Simulation summary

Calculations on the point defect V_Te^× (site 2 of 2) in Pt3SeTe5 (No. 157) (27-atom cell, from the pure elements) with SOGGA (remark: doubtful: it relaxed to a cell whose proportions differ from the given one's by over 8%) yield an E_form of 2.18 eV.